Relaxed structures from a DFT study of these cases:
- solid Al2Ni(acac)4(OiPr)4; molecular crystal
- gaseous Al2Ni(acac)4(OiPr)4

They can include metastable forms, forms that only their symmetry keeps from distorting, and reference structures, such as a clean host or a free molecule. Many lattices were held, and may come from another functional.

The crystal (Al2NiC32H56O12, net moment 4 μB), relaxed in rev-vdW-DF2 with the lattice free:
{"group": "Ccce", "origin": 2, "cell": {"a": 15.062, "b": 17.323, "c": 14.418}, "sites": [["Al", "8g", 0, 0.25, 0.545], ["C", "16i", 0.0174, 0.0942, 0.4152], ["C", "16i", 0.0553, 0.1435, 0.099], ["C", "16i", 0.0805, 0.1063, 0.4858], ["C", "16i", 0.1201, 0.1282, 0.1762], ["C", "16i", 0.1336, 0.1521, 0.8566], ["C", "16i", 0.1344, 0.105, 0.7672], ["C", "16i", 0.1536, 0.0488, 0.5014], ["C", "16i", 0.221, 0.1945, 0.873], ["H", "16i", 0.0246, 0.0435, 0.3709], ["H", "16i", 0.0717, 0.0729, 0.7589], ["H", "16i", 0.1107, 0.0713, 0.2082], ["H", "16i", 0.1118, 0.1726, 0.2305], ["H", "16i", 0.1217, 0.1123, 0.9156], ["H", "16i", 0.1373, 0.0134, 0.5627], ["H", "16i", 0.1422, 0.1425, 0.7059], ["H", "16i", 0.1625, 0.0099, 0.4418], ["H", "16i", 0.1885, 0.1338, 0.15], ["H", "16i", 0.1897, 0.0631, 0.7682], ["H", "16i", 0.2159, 0.0795, 0.5162], ["H", "16i", 0.2199, 0.2242, 0.9404], ["H", "16i", 0.2221, 0.1545, 0.3717], ["H", "16i", 0.2312, 0.2381, 0.8186], ["Ni", "4b", 0, 0.25, 0.75], ["O", "16i", 0.0618, 0.2061, 0.8557], ["O", "16i", 0.0715, 0.2035, 0.049], ["O", "16i", 0.0798, 0.1642, 0.5411]]}

A free molecule (2 Al, 32 C, 56 H, 1 Ni and 12 O atoms, net moment 2 μB), relaxed in rev-vdW-DF2:
103
pbc="F F F"
H -3.032 -5.698 1.223
H -4.872 0.412 4.387
H 4.425 -0.234 -4.85
H 3.479 5.52 -0.761
H -5.92 -3.745 1.401
H -5.3 -5.272 0.69
H -5.493 -3.798 -0.315
H 0.052 -5.136 2.734
H 0.4 -5.133 1
H -0.786 -6.308 1.662
H -2.512 -1.556 5.998
H -3.735 -2.713 5.452
H -4.249 -1.114 6.089
H -5.509 1.486 1.139
H -4.236 2.567 1.723
H -5.553 2.068 2.837
H 6.381 0.018 -1.996
H 6.413 1.648 -2.683
H 6.485 0.225 -3.776
H 1.09 0.27 -5.709
H 1.117 -1.327 -4.949
H 2.464 -0.84 -6.032
H 1.625 5.336 -3.686
H 3.243 4.809 -4.171
H 3.064 6.161 -3.003
H 4.366 3.379 1.836
H 2.719 3.893 2.226
H 3.875 5.08 1.533
H 0.177 2.184 2.265
H 1.616 1.147 2.128
H 1.14 1.809 3.722
H 0.029 -1.79 3.963
H 0.994 -0.525 4.786
H 1.555 -1.216 3.236
H -0.146 -2.163 -2.287
H -0.721 -0.549 -2.762
H -1.439 -2.009 -3.509
H -4.11 -0.939 -1.066
H -3.817 -1.363 -2.782
H -3.149 0.15 -2.104
H -1.336 2.753 0.753
H -2.295 1.748 -0.357
H -2.394 3.533 -0.456
H -0.234 2.666 -3.427
H -1.707 3.559 -2.93
H -1.685 1.772 -2.896
H 1.305 -2.773 -0.731
H 1.401 -2.346 0.992
H 2.694 -3.333 0.243
H 4.316 0.063 0.53
H 4.529 -1.671 0.927
H 3.28 -0.706 1.764
H -0.98 0.479 3.647
H -2.35 -2.706 -1.284
H 0.014 3.635 -1.132
H 3.316 -1.408 -1.232
O -3.655 -2.434 1.02
O -1.084 -3.027 1.601
O -2.503 -1.684 3.351
O -3.267 0.117 1.488
O 3.968 1.101 -1.835
O 1.673 0.516 -3.136
O 2.19 3.017 -2.536
O 2.678 2.394 0.048
C -2.797 -4.635 1.262
C -4.166 -0.022 3.68
C 3.851 0.147 -4.006
C 3.112 4.509 -0.936
C -3.819 -3.71 1.009
C -1.471 -4.245 1.529
C -3.373 -1.101 4.096
C -4.06 0.546 2.396
C 4.541 0.636 -2.889
C 2.445 0.096 -4.066
C 2.652 4.174 -2.217
C 3.085 3.603 0.141
O -0.601 -0.364 1.811
O -1.582 -1.096 -0.261
O 0.31 1.601 -1.054
O 1.872 -0.142 -0.495
C -5.211 -4.179 0.68
C -0.401 -5.283 1.741
C -3.49 -1.64 5.496
C -4.899 1.739 2.021
C 6.045 0.624 -2.853
C 1.756 -0.49 -5.271
C 2.655 5.195 -3.323
C 3.543 4.034 1.509
C 0.758 1.399 2.772
C 0.664 -0.907 3.806
C -1.039 -1.586 -2.573
C -3.375 -0.905 -1.882
C -1.717 2.682 -0.277
C -1.079 2.676 -2.725
C 1.997 -2.494 0.078
C 3.79 -0.863 0.8
C -0.103 0.17 3.04
C -2.098 -1.642 -1.478
C -0.572 2.704 -1.283
C 2.773 -1.232 -0.279
Ni 0 0 0
Al -2.114 -1.414 1.501
Al 2.114 1.414 -1.501
